ordered Cd₀.₅Hg₀.₅Te [P3m1], (112̄0)-oriented surface, 9.2 Å thick; HSE06; computed minimum direct band gap 1.875 eV